Computed values

| Crystal | Case | Theory | Remark | Change in enthalpy on reaction, ΔH, at 298 K [eV] |
|---|---|---|---|---|
| reaction Ru(Me-amd)2(CO)2(g) + 4 HCOOH(g) → Ru(s) + 4 HCN(g) + 10 CO(g) + 11 H2(g) | Me-amd: N,N'-dimethylacetamidinate | ωB97M-V with measured sublimation enthalpies | this method missed its lab check | 12.93 |
| reaction MoCl4(g) + 2/3 (CH3)2NNH2(g) → Mo(s) + 4/3 HCN(g) + 4 HCl(g), per Mo atom deposited | - | CCSD(T) with measured sublimation enthalpies | - | 0.61 |